Computed values

Within r²SCAN, Ru2SiTa (space group I4/mmm) (remark: metallic, and in good metals electrons carry most of the heat) is found to have a bulk-to-shear modulus ratio of 2.97, a longitudinal sound velocity v_L of 5.76 km s⁻¹, a shear wave velocity of 2.78 km s⁻¹, an average acoustic velocity of 3.12 km s⁻¹, a T_Debye of 384 K and a glass limit of κ_lat of 1.1 W/(m K). Within r²SCAN+rVV10, C11H9FN2O2 (space group P-1) is found to have a mean Bader charge on carbon atoms of 0.42 e, a mean Bader charge on hydrogen atoms of 0.13 e, a mean Bader charge on oxygen atoms of -1.23 e, a mean Bader charge on nitrogen atoms of -1.32 e and a mean Bader charge on fluorine atoms of -0.68 e.